{"compound": "the gas-phase dissociative electron attachment e⁻ + PO2Br → PO2⁻ + Br", "method": "B2GP-PLYP-D3(BJ)//ωB97X-D3(BJ)", "remark": "not checked against measurements", "thermodynamic threshold energy at 0 K [eV]": -0.56}